Simulation summary

chalcopyrite InAgS2, (110) plane strained biaxially by +3%, remaining dimensions unchanged
functional: DFT-PBEsol
energy relative to the unstrained structure: 16.63 meV per atom
half-trace of the in-plane stress tensor (compression negative): 3.728 GPa